First-principles data

Cr3Pt (Pm-3n, cubic) by r²SCAN => maximum phonon frequency 280 cm⁻¹, first moment of the normalized phonon density of states 187 cm⁻¹, θ_D (from mean phonon frequency) 359 K, widest phononic band gap 18 cm⁻¹, zero-point vibrational energy 34.8 meV atom⁻¹, specific heat c_v at 298 K 0.264 J g⁻¹ K⁻¹
CaPd3In2 (P6_3/mmc, hexagonal) by r²SCAN => maximum phonon frequency 206 cm⁻¹, first moment of the normalized phonon density of states 123 cm⁻¹, θ_D (from mean phonon frequency) 237 K, widest phononic band gap 0 cm⁻¹, zero-point vibrational energy 23.0 meV atom⁻¹, specific heat c_v at 298 K 0.246 J g⁻¹ K⁻¹
MgHgTe2 (P-4m2, tetragonal) by r2SCAN+rVV10 => maximum phonon frequency 277 cm⁻¹, highest LO phonon frequency at Γ 277 cm⁻¹, first moment of the normalized phonon density of states 122 cm⁻¹, θ_D (from mean phonon frequency) 234 K, widest phononic band gap 92 cm⁻¹, zero-point vibrational energy 22.7 meV atom⁻¹
In3AlO6 (R-3) by r²SCAN => maximum phonon frequency 693 cm⁻¹, first moment of the normalized phonon density of states 364 cm⁻¹, θ_D (from mean phonon frequency) 699 K, widest phononic band gap 33 cm⁻¹, zero-point vibrational energy 67.7 meV atom⁻¹, specific heat c_v at 298 K 0.405 J g⁻¹ K⁻¹
delta-Pd2Al3 by r²SCAN => maximum phonon frequency 371 cm⁻¹, first moment of the normalized phonon density of states 212 cm⁻¹, θ_D (from mean phonon frequency) 407 K, widest phononic band gap 25 cm⁻¹, zero-point vibrational energy 39.5 meV atom⁻¹, specific heat c_v at 298 K 0.385 J g⁻¹ K⁻¹
Ba5Ru2O9Br2 (P6_3/mmc, hexagonal) by r²SCAN => maximum phonon frequency 762 cm⁻¹, first moment of the normalized phonon density of states 253 cm⁻¹, θ_D (from mean phonon frequency) 486 K, widest phononic band gap 28 cm⁻¹, zero-point vibrational energy 47.1 meV atom⁻¹, specific heat c_v at 298 K 0.320 J g⁻¹ K⁻¹
MgGaAlO4 (P4122) by r²SCAN => maximum phonon frequency 808 cm⁻¹, highest LO phonon frequency at Γ 808 cm⁻¹, first moment of the normalized phonon density of states 443 cm⁻¹, θ_D (from mean phonon frequency) 850 K, widest phononic band gap 0 cm⁻¹, zero-point vibrational energy 82.4 meV atom⁻¹
monostrontium ruthenate (Pnma, orthorhombic) by r²SCAN (remark: may be too low, without LO-TO splitting) => maximum phonon frequency 627 cm⁻¹
FeHfSbO6 (P42nm) by r2SCAN+U => maximum phonon frequency 796 cm⁻¹, first moment of the normalized phonon density of states 376 cm⁻¹, θ_D (from mean phonon frequency) 721 K, widest phononic band gap 0 cm⁻¹, zero-point vibrational energy 69.9 meV atom⁻¹, specific heat c_v at 298 K 0.371 J g⁻¹ K⁻¹
lead palladium oxide (Imma, orthorhombic) by r²SCAN (remark: may be too low, without LO-TO splitting) => maximum phonon frequency 579 cm⁻¹
CsSb2F7 (C2/c) by r²SCAN => maximum phonon frequency 572 cm⁻¹, highest LO phonon frequency at Γ 569 cm⁻¹, first moment of the normalized phonon density of states 221 cm⁻¹, θ_D (from mean phonon frequency) 423 K, widest phononic band gap 85 cm⁻¹, zero-point vibrational energy 41.0 meV atom⁻¹
ZnMnCr2O6 (R3, rhombohedral) by r2SCAN+U => maximum phonon frequency 677 cm⁻¹, first moment of the normalized phonon density of states 404 cm⁻¹, θ_D (from mean phonon frequency) 775 K, widest phononic band gap 19 cm⁻¹, zero-point vibrational energy 75.1 meV atom⁻¹, specific heat c_v at 298 K 0.563 J g⁻¹ K⁻¹